Task: estimate the DFT-PBEsol result for Pb3O4 [Pbam].
Answer: calculated smallest direct gap 1.568 eV

Task: estimate the DFT (r2SCAN) result for RuCu [P-6m2].
Answer: lattice constant a 2.618 Å, lattice constant c 4.331 Å, density 10.63 g/cm³, mean distance to the nearest neighbour 2.618 Å and shortest distance between two atoms 2.618 Å

Q: What does DFT-PBEsol give for a (11-20)-oriented LaScNi2Si2 surface [P-3m1] (film thickness 6.2 Å)?
A: The density of states within about 0.2 eV of the Fermi level is 0.879 states/eV per atom.

Q: What does PET-OMat-S (machine-learned potential) give for Hg(Al) in D03 triiron aluminide (1 in every 8 substituted)?
A: The substitution energy is 2.50 eV.

Q: What does DFT-PBEsol give for Ti3PdPt2In3 [P-6]?
A: The formation energy is -0.55 eV per atom.

Q: What does HISS give for a (100) film of Ti2Al3 (parent-cubic {110} orientation, with a thickness of about 8 Å)?
A: The density of states within about 0.2 eV of the Fermi level is 0.427 states/eV per atom.

Task: estimate the hybrid DFT (HSE06) result for Bi(Mo) in HfMoO4 [I41/amd] (1 in every 4 substituted) (remark: doubtful: it includes the strain energy of another functional's geometry).
Answer: substitution energy 3.70 eV

Task: estimate the hybrid DFT (HSE06) result for Pt4Cu3Al3 [P3m1].
Answer: density of states within about 0.4 eV of the Fermi level 0.262 states/eV per atom